| crystal | symmetry | case | method | remark | electron effective mass [m_0] | measured |
|---|---|---|---|---|---|---|
| LiSbO2 | P3m1 | - | PBE+D3(BJ) | doubtful | 1.69 | - |
| Cs2Pb2Cl3Br3 | P-4m2 | P = 1 GPa | PBE+D3(BJ) | - | 0.22 | - |
| NaLiMg2F6 | Amm2 | P = 10 GPa | LDA | - | 0.58 | - |
| Sr2PbTiO6 | P4mm | - | PBE+rVV10L | - | 0.32 | - |
| β-Ge3N4 | P6_3/m | - | PBE | - | 0.25 | - |
| RbAgO | I4/mmm | biaxially strained by -1% in the (001) plane | PBE | - | 0.54 | - |
| C | Fd-3m | biaxially strained by -2% in the (001) plane | PBE | - | 0.40 | unstrained C (diamond, Fd-3m): electron mass = 0.386 m_e (single crystal, conductivity, time-resolved cyclotron resonance) |
| wurtzite ZnO | P63mc | - | PBE+D3(BJ) | - | 0.14 | electron mass = 0.28 m_e (wurtzite, isotropic) |
| Ta3VO10 | Amm2 | - | PBEsol | doubtful | 1.32 | - |
| InGa2AlO6 | Cm | - | PBE | - | 0.23 | - |
| InAlO3 | R3c | biaxially strained by -2% in the (0001) plane | PBEsol | - | 0.30 | - |
| Pb2ZrTiO6 | Imm2 | - | LDA | doubtful: the cell's symmetry or starting geometry may have kept it from a lower structure | 0.83 | - |
| SnSi4C5 | R3m | - | GFN1-xTB (tight binding) | - | 0.66 | - |
| Ga4N3Cl3 | - | sheet, +2% uniaxial strain along a shortest lattice vector, other dimensions held | LDA | - | 0.33 | - |
| Ga5P4As | R3m | - | PBE | - | 0.19 | - |
| beta-quartz GeO2 | P6222 | at 4 GPa | r2SCAN | - | 0.41 | - |
| KNa2SbCl6 | P4/m | - | PBE+D3(BJ) | - | 0.24 | - |
| Li8HfO6 | R-3 | - | PBEsol | doubtful | 1.49 | - |
| ZnS | P6_3mc | biaxially strained by +1% in the (0001) plane | PBEsol | - | 0.17 | unstrained ZnS (hexagonal (C6v)): electron mass = 0.28 m_e (single crystal) |
| GeSi5N8 | I-4 | +1.6% biaxial strain in the (001) plane | PBEsol | - | 0.62 | - |
| Hf3ZrO8 | P-42m | -2% uniaxial strain along [001] | GLLB-SC | - | 1.09 | - |
| MoSeTe | P-6m2 | biaxially strained by +0.75% in the (0001) plane | rev-vdW-DF2 | doubtful: the gap is so narrow that the bands may be inverted | 0.67 | - |
| MgAl2N2 | R-3m | - | PBE | - | 0.32 | - |
| PbSnI4 | R-3m | biaxially strained by +0.5% in the (0001) plane | optB88-vdW | - | 0.37 | - |